Simulation summary

Compound, System, Theory, Remark, Hf 4f7/2 XPS peak position on a binding-energy scale zeroed at the adsorbate-free surface's vacuum level and calibrated with one measured line [eV]
"aminated monoclinic HfO2(001) (bridging NH2: 3.8 nm⁻², bridging OH: 3.8 nm⁻²)", "surface Hf atom (bonded to 5 O and N, and to Cl of the adsorbate; 1.2 Å below the adsorbate-free surface's top heavy atom) beside reacted SiMe3Cl (split into C3H9Si (on N) and Cl (on Hf)), adsorbed at an areal density of 0.95/nm²", PBEsol ΔSCF on r2SCAN+rVV10 geometries, "its lab check passed, but had no case like this; the surface is metastable, as it has a lower form; its calibration, in a metal, may not carry over; other products may be lower; less sure for a transition metal in a compound", 20.19